First-principles data

monoclinic Pt2TiZn3 in C2/m | r2SCAN meta-GGA | electrons per atom (filled shells, Ti 3d) 3.0 | band centre from the Fermi level (filled shells, Ti 3d) -2.67 eV | electrons per atom (filled shells, Pt 5d) 9.1 | band centre from the Fermi level (filled shells, Pt 5d) -4.07 eV | electrons per atom (filled shells, Zn 3d) 10 | band centre from the Fermi level (filled shells, Zn 3d) -7.88 eV
monoclinic Na2Pb3S4 in C2/m | r²SCAN+rVV10 shifted to the HSE06 gap | refractive index at 589 nm (at 57° from c) 2.91 | refractive index at 589 nm (along b) 3.25 | refractive index at 589 nm (at 18° from a) 3.26
Sr3Ca2Bi3 in P63/mcm | r²SCAN+rVV10 | net magnetic moment 0.12 μB per atom
Cu2Au6Al in C2/m | r2SCAN meta-GGA | formation energy -0.13 eV per atom
tetragonal BiLa2Pd4Sb3 in P-4m2 | r2SCAN meta-GGA | volume 23.4 Å³ per atom
ilmenite-type magnesium metastannate | r2SCAN meta-GGA | distance to the next valence band 0.00 eV
orthorhombic As5Pd3Sr2 in Ibam | r2SCAN meta-GGA | states at the Fermi level 0.43 per eV per atom
rhombohedral B4CeO12Y3 in R32 | r²SCAN+U shifted to the HSE06 gap | refractive index at 589 nm (across c) 1.71 | refractive index at 589 nm (along c) 1.66